formula & symmetry & case & functional & result \\
\hline
Ge$_{4}$Mo$_{7}$Si$_{12}$Ta & P4/mmm & (112) slab & r²SCAN & work function 4.38 eV \\
Cd$_{2}$O$_{4}$Si & R$\bar{3}$ & - & HSE & calculated least direct gap 3.35 eV; calculated band gap with spin-orbit coupling 3.35 eV \\
Al$_{2}$CuN$_{4}$P & I$\bar{4}$2m & - & r²SCAN & volume 10.0 Å³/atom \\
Ag$_{2}$AlBSe$_{4}$ & I$\bar{4}$ & - & r²SCAN & density 5.42 g/cm³; energy above competing phases 38 meV/atom; cohesive energy 3.63 eV/atom \\